PBEsol on HSE06 geometries gives Li on Zn's site next to Mg on Zn's site in InGaZnO4 in P2/m (Ga and Zn ordered in rows, charge 0, spin 1/2, about C1 symmetry, nucleus: In with 6 O at 2.14 to 2.26 Å, 3.11 Å from the atom with the most spin) a quadrupole coupling eQVzz/h of ¹¹⁵In of 203 MHz and a net spin on the atom (in its Voronoi cell) of -0.002 electrons.
PBEsol on HSE06 geometries gives a magnesium-on-indium substitution next to a nitrogen-on-oxygen substitution (Mg_In–N_O) in c-In2O3 (charge +1, spin 1/2, on the In site with 6 O at a mean 2.19 Å, about C1 symmetry, nucleus: In with 5 O at 2.16 to 2.20 Å and 1 N at 2.27 Å, 2.27 Å from the atom with the most spin) a quadrupole coupling eQVzz/h of ¹¹⁵In of 123 MHz and a net spin on the atom (in its Voronoi cell) of 0.000 electrons.
PBEsol on HSE06 geometries gives an indium-on-gallium substitution next to a gallium monovacancy (In_Ga–V_Ga) in β-Ga2O3 in C2/m, monoclinic (charge -2, spin 1/2, on the Ga site with 4 O at a mean 1.84 Å and the Ga site with 6 O at a mean 2.00 Å, about Cs symmetry, nucleus: In with 6 O at 2.08 to 2.23 Å, part of the defect, 6.8 Å from the atom with the most spin) a quadrupole coupling eQVzz/h of ¹¹⁵In of 126 MHz and a net spin on the atom (in its Voronoi cell) of 0.000 electrons.
PBEsol on HSE06 geometries gives an indium-on-zirconium substitution (In_Zr) in m-ZrO2 (charge 0, spin 1/2, about C1 symmetry, nucleus: In with 6 O at 2.10 to 2.36 Å, part of the defect, 2.5 Å from the atom with the most spin) (remark: a lower, rearranged state exists) a quadrupole coupling eQVzz/h of ¹¹⁵In of 148 MHz and a net spin on the atom (in its Voronoi cell) of 0.003 electrons.
PBEsol on HSE06 geometries predicts that In on Ga's site next to Mn on Ga's site in wurtzite GaN in P63mc (charge +2, spin 1, about C1 symmetry, nucleus: In with 4 N at 2.08 to 2.18 Å, part of the defect, 3.25 Å from the atom with the most spin) has a quadrupole coupling eQVzz/h of ¹¹⁵In of 209 MHz and a net spin on the atom (in its Voronoi cell) of 0.011 electrons.
r²SCAN on HSE06 geometries gives In on Hf's site next to interstitial H in monoclinic HfO2 in P21/c (charge -1, spin 1/2, about C1 symmetry, nucleus: In with 7 O at 2.09 to 2.37 Å, part of the defect, 4.22 Å from the atom with the most spin) (remark: this charge is never the stable one) a quadrupole coupling eQVzz/h of ¹¹⁵In of 126 MHz and a net spin on the atom (in its Voronoi cell) of 0.000 electrons.
HSE06 predicts that a fluorine-on-oxygen substitution next to an indium-on-tin substitution (F_O–In_Sn) in rutile SnO2 (charge +1, spin 1/2, about Cs symmetry, nucleus: In with 5 O at 2.06 to 2.29 Å and 1 F at 2.32 Å, part of the defect, 2.29 Å from the atom with the most spin) has a quadrupole coupling eQVzz/h of ¹¹⁵In of 264 MHz, a field-gradient asymmetry η of 0.06, a net spin on the atom (in its Voronoi cell) of -0.005 electrons, a net s spin on the atom (in its PAW sphere) of -0.002 electrons, a net p spin on the atom (in its PAW sphere) of -0.004 electrons and a net d spin on the atom (in its PAW sphere) of -0.001 electrons.